First-principles data

Compound	Symmetry	System	Functional	Result
Bi4SSe5	C2/m	-	PBEsol	lowest q = 0 optical phonon frequency ν_opt (minus sign if imaginary) -55.41 cm⁻¹
Pb1 Pt1 S1	Pca2_1	-	PET-MAD-S 1.6 (machine-learned potential)	lowest q = 0 optical phonon frequency ν_opt (minus sign if imaginary) 64.47 cm⁻¹
Nb2N	R-3m	at 8 GPa	HSE06	lowest q = 0 optical phonon frequency ν_opt (minus sign if imaginary) 159.2 cm⁻¹
Be1 Ca3 N2 O1	P4/mmm	-	MACE-MPA-0 (machine-learned potential)	lowest q = 0 optical phonon frequency ν_opt (minus sign if imaginary) 125.6 cm⁻¹
AlBN2	Pmc21	-1.2% biaxial strain in the (100) plane	PBEsol	lowest q = 0 optical phonon frequency ν_opt (minus sign if imaginary) 252.6 cm⁻¹; κl,avg (300 K) 73.94 W/mK; mean κ_lat of the monoisotopic crystal at T = 300 K 75.08 W/mK
Al1 As1 P1 Tl1	R3m	-	r2SCAN	lowest q = 0 optical phonon frequency ν_opt (minus sign if imaginary) 32.12 cm⁻¹
Ag1 Ga1 Ge1 S3 Se1	P1	constrained to the NaGaGeSeS3 lattice	PBEsol	lowest q = 0 optical phonon frequency ν_opt (minus sign if imaginary) 35.71 cm⁻¹; mean high-frequency relative permittivity 6.966; static refractive index n(0) averaged over directions 2.639
B1 Ga1 N1 P1	P3m1	at 8 GPa	r2SCAN	lowest q = 0 optical phonon frequency ν_opt (minus sign if imaginary) 168.4 cm⁻¹; κl,avg (300 K) 181.8 W/mK; κ_lat ⊥ c at 300 K 212.4 W/mK; lattice contribution to the c-axis thermal conductivity at 300 K 120.5 W/mK; mean κ_lat of the monoisotopic crystal at T = 300 K 197.6 W/mK